Computed values

bare SnO2(110) in the rutile structure, ordered monolayer of the thiol C6H5F9S (R-SH → RS* + H*, R = 1H,1H,2H,2H-perfluorohexyl, H* on a surface anion), 2.33 molecules per nm², 1 per cell by rev-vdW-DF2 (remark: not checked against measurements; sensitive to the slab's thickness) -> ΔE_rxn per molecule (vs uncoated surface + gas, negative if favourable) -2.33 eV, reaction energy per unit area relative to the uncoated surface and gas-phase molecules (negative = favorable) -5.4 eV/nm²
bare Ir(111) surface, ordered monolayer of the phosphonic acid C12H24F3O3P (R-PO(OH)2 → RPO3H* + ½ H2, R = 12,12,12-trifluorododecyl), 4.49 molecules per nm², 2 per cell by r2SCAN+rVV10 on rev-vdW-DF2 geometries (remark: not checked against measurements; a thicker slab probably binds a little more strongly) -> ΔE_rxn per molecule (vs uncoated surface + gas, negative if favourable) -2.50 eV
bare AlN(10-10), ordered monolayer of the sulfonic acid C4H10O3S (R-SO3H → RSO3* + H*, R = butyl, H* on a surface anion), 2.59 molecules per nm², 2 per cell by r2SCAN+rVV10 on rev-vdW-DF2 geometries (remark: not checked against measurements) -> ΔE_rxn per molecule (vs uncoated surface + gas, negative if favourable) -5.53 eV
bare Ag(111) surface, ordered monolayer of the thiol C11H24OS (R-SH → RS* + ½ H2, R = 11-hydroxyundecyl), 4.63 molecules per nm², 1 per cell by r2SCAN+rVV10 on rev-vdW-DF2 geometries (remark: not checked against measurements; without the metal adatoms that real thiolates bind) -> ΔE_rxn per molecule (vs uncoated surface + gas, negative if favourable) -1.83 eV
pristine TiN(100), ordered monolayer of the sulfonic acid C6H6O3S (R-SO3H → RSO3* + ½ H2, R = phenyl), 4.48 molecules per nm², 2 per cell by optB88-vdW on rev-vdW-DF2 geometries (remark: not checked against measurements) -> ΔE_rxn per molecule (vs uncoated surface + gas, negative if favourable) -3.05 eV
bare rutile TiO2(110), ordered monolayer of the thiol C10H5F17S (R-SH → RS* + H*, R = 1H,1H,2H,2H-perfluorodecyl, H* on a surface anion), 2.61 molecules per nm², 1 per cell by r2SCAN+rVV10 on rev-vdW-DF2 geometries (remark: not checked against measurements; sensitive to the slab's thickness) -> ΔE_rxn per molecule (vs uncoated surface + gas, negative if favourable) -1.75 eV
bare Rh(111) surface, ordered monolayer of the sulfonic acid C4H10O3S (R-SO3H → RSO3* + ½ H2, R = butyl), 3.22 molecules per nm², 1 per cell by rev-vdW-DF2 (remark: not checked against measurements) -> ΔE_rxn per molecule (vs uncoated surface + gas, negative if favourable) -1.40 eV, reaction energy per unit area relative to the uncoated surface and gas-phase molecules (negative = favorable) -4.5 eV/nm², work function Φ of the uncoated substrate 5.46 eV
bare Ta(110), ordered monolayer of the thiol C11H24S (R-SH → RS* + ½ H2, R = undecyl), 5.21 molecules per nm², 2 per cell by optB88-vdW on rev-vdW-DF2 geometries (remark: not checked against measurements) -> ΔE_rxn per molecule (vs uncoated surface + gas, negative if favourable) -3.73 eV
pristine GaN(10-10), ordered monolayer of the phosphonic acid C10H6F17O3P (R-PO(OH)2 → RPO3H* + H*, R = 1H,1H,2H,2H-perfluorodecyl, H* on a surface anion), 3.04 molecules per nm², 1 per cell by r2SCAN+rVV10 on rev-vdW-DF2 geometries (remark: not checked against measurements; protons moved, so the layer isn't quite the equation's product) -> ΔE_rxn per molecule (vs uncoated surface + gas, negative if favourable) -6.39 eV
bare Pt(111) surface, ordered monolayer of the carboxylic acid C7H5F9O2 (R-COOH → RCOO* + ½ H2, R = 1H,1H,2H,2H-perfluorohexyl), 2.5 molecules per nm², 1 per cell by rev-vdW-DF2 (remark: not checked against measurements) -> ΔE_rxn per molecule (vs uncoated surface + gas, negative if favourable) -0.68 eV, reaction energy per unit area relative to the uncoated surface and gas-phase molecules (negative = favorable) -1.7 eV/nm², work function Φ of the uncoated substrate 5.97 eV
4H-SiC(0001), with one OH on each top Si atom, ordered monolayer of the silanetriol C2H8O3Si (O-H* + R-Si(OH)3 → O-Si(OH)2R* + H2O, R = ethyl), 4.07 molecules per nm², 1 per cell by r2SCAN+rVV10 on rev-vdW-DF2 geometries (remark: not checked against measurements; on the hexagonally stacked one of this polytype's two terraces; the silanes aren't cross-linked) -> ΔE_rxn per molecule (vs uncoated surface + gas, negative if favourable) -0.55 eV
wurtzite ZnO, clean (10-10) surface, ordered monolayer of the phosphonic acid C6H6F9O3P (R-PO(OH)2 → RPO3H* + H*, R = 1H,1H,2H,2H-perfluorohexyl, H* on a surface anion), 2.98 molecules per nm², 1 per cell by rev-vdW-DF2 (remark: not checked against measurements) -> ΔE_rxn per molecule (vs uncoated surface + gas, negative if favourable) -3.75 eV, reaction energy per unit area relative to the uncoated surface and gas-phase molecules (negative = favorable) -11.2 eV/nm²